{"formula": "magnesium monoxide (MgO)", "case": "lithium–vacancy defect pair (Li(Mg)–V(Mg)), charge 0, spin 1/2, about C2v symmetry, nucleus: Li with 6 O at 1.90 to 2.23 Å, part of the defect, 2.07 Å from the atom with the most spin", "xc": "HSE", "isotropic hyperfine constant a(⁷Li) [MHz]": -7.05, "dipolar HFCC A_dip of ⁷Li (A∥ = A_iso + 2A_dip) [MHz]": 2.63, "CQ(⁷Li) [MHz]": 0.12, "atomic spin population (Voronoi partitioning) [electrons]": 0.006, "spin-up minus spin-down s occupation in the atom's PAW sphere [electrons]": -0.001, "p contribution to the site's PAW-sphere spin magnetisation [electrons]": -0.001}
{"formula": "aluminium nitride (AlN)", "case": "lithium–vacancy defect pair (Li(Al)–V(N)), charge +2, spin 1/2, about Cs symmetry, nucleus: Li with 3 N at 1.86 to 2.20 Å, part of the defect, 2.2 Å from the atom with the most spin", "xc": "DD-PBE0 on HSE06 geometries", "isotropic hyperfine constant a(⁷Li) [MHz]": -11.9, "dipolar HFCC A_dip of ⁷Li (A∥ = A_iso + 2A_dip) [MHz]": 3.49, "CQ(⁷Li) [MHz]": 0.53, "atomic spin population (Voronoi partitioning) [electrons]": 0.032}
{"formula": "wurtzite ZnO", "sg": "P63mc", "case": "Li on Zn's site next to Li on Zn's site, charge -1, spin 1/2, about C1 symmetry, nucleus: Li with 3 O at 1.88 to 1.90 Å, part of the defect, 2.49 Å from the atom with the most spin", "xc": "DD-PBE0 on HSE06 geometries", "isotropic hyperfine constant a(⁷Li) [MHz]": -3.01, "dipolar HFCC A_dip of ⁷Li (A∥ = A_iso + 2A_dip) [MHz]": 2.18, "CQ(⁷Li) [MHz]": -0.38, "atomic spin population (Voronoi partitioning) [electrons]": 0.008}
{"formula": "β-Ga2O3", "sg": "C2/m", "case": "Al on Ga's site next to Li on Ga's site, charge -1, spin 1/2, on the Ga site with 4 O at a mean 1.84 Å and the Ga site with 6 O at a mean 2.00 Å, about C1 symmetry, nucleus: Li with 4 O at 1.83 to 2.05 Å, part of the defect, 2.05 Å from the atom with the most spin", "xc": "PBEsol on HSE06 geometries", "isotropic hyperfine constant a(⁷Li) [MHz]": -2.87, "dipolar HFCC A_dip of ⁷Li (A∥ = A_iso + 2A_dip) [MHz]": 1.65, "CQ(⁷Li) [MHz]": -0.11, "atomic spin population (Voronoi partitioning) [electrons]": -0.003}
{"formula": "monoclinic zirconium(IV) oxide", "case": "lithium at the zirconium position, charge -2, spin 1/2, about C1 symmetry, nucleus: Li with 5 O at 1.93 to 2.29 Å, part of the defect, 2.18 Å from the atom with the most spin", "xc": "r2SCAN on HSE06 geometries", "remark": "this charge is never the stable one", "isotropic hyperfine constant a(⁷Li) [MHz]": -2.66, "dipolar HFCC A_dip of ⁷Li (A∥ = A_iso + 2A_dip) [MHz]": 2.01, "CQ(⁷Li) [MHz]": -0.08, "atomic spin population (Voronoi partitioning) [electrons]": -0.004}
{"formula": "wurtzite GaN", "sg": "P63mc", "case": "In on Ga's site next to Li on Ga's site, charge 0, spin 1, about C1 symmetry, nucleus: Li with 4 N at 1.91 to 2.26 Å, part of the defect, 2.26 Å from the atom with the most spin", "xc": "DD-PBE0 on HSE06 geometries", "isotropic hyperfine constant a(⁷Li) [MHz]": -7.89, "dipolar HFCC A_dip of ⁷Li (A∥ = A_iso + 2A_dip) [MHz]": -1.35, "CQ(⁷Li) [MHz]": 0.37, "atomic spin population (Voronoi partitioning) [electrons]": 0.053}